Nb7Ir (I4/mmm) by r2SCAN => density of states within about 0.2 eV of the Fermi level 0.649 states/eV per atom